DD-r2SCANH predicts that B2BaBe2F2O6Zn (space group P-3) has a calculated Eg of 9.1 eV. PBEsol predicts that Ta5TiGa2C2 (space group Amm2) has a calculated Eg of 0.0 eV. HSE06 predicts that Ti6InSn (space group Pmm2) has a calculated Eg of 0.0 eV. PBEsol predicts that CoFe3MnNi (space group P4mm) has a calculated Eg of 0.0 eV.